Within DFT-r2SCAN, C replacing Si paired with C replacing Si (CSi–CSi) in β-silicon nitride (total magnetic moment 1 μB for q = +1 and 0 μB for q = 0, metastable configuration at q = 0) (remark: the pair isn't bound at some charges; such energies were too low in their lab check) is found to have a vertical emission energy if radiative (electron capture at charge +1) of 3.21 eV and a vertical photoionization energy (hole release from charge +1) of 1.78 eV.